Crystal	Case	Functional	Remark	Overall reaction energy per atom removed [eV]
F-covered monoclinic HfO₂(-111), 18.3 F atoms/nm²	reaction Hf* + 4 F* + CH3COOH(g) → Hf vacancy + HfF3(CH3COO)(g) + HF(g) at a top Hf atom (originally bonded to 6 F; already out on the surface, 6.3 Å from its lattice site), in a rebuilt form of the surface, 1.31 nm² cell	RPBE//r2SCAN+rVV10	r2SCAN+rVV10 missed its lab check on which materials etch; the surface has many rebuilt forms, and lower ones may exist; the surface is metastable, as it has a lower form	1.20